DFT results

At the the learned potential PET-MAD (on structures that it relaxed and DFT didn't) level, LiCaN in Pnma (ion: Li, by: vacancy) shows a vacancy-mediated Li migration barrier (MLIP) of 0.00 eV. At the the learned potential PET-MAD (on structures that it relaxed and DFT didn't) level, zabuyelite (Li2CO3) in C2/c (ion: Li, by: vacancy) shows a vacancy-mediated Li migration barrier (MLIP) of 0.23 eV and an activation energy for lithium migration in all three dimensions by the vacancy mechanism, from a machine-learned interatomic potential of 0.35 eV.